DFT results

| Compound | Case | Theory | Remark | Energy change on reactive adsorption of the gas-phase molecule (negative if exothermic) [eV] |
|---|---|---|---|---|
| NH2 on the fully Si–H terminated Si(111) surface | coverage 0.87 per nm², reacted: NH3 (with H from the surface, on Si) | RPBE-D3//r2SCAN+rVV10 | not checked against measurements; electrons probably enter the slab's conduction band, so it's sensitive to the cell and method; other products may be lower | -1.66 |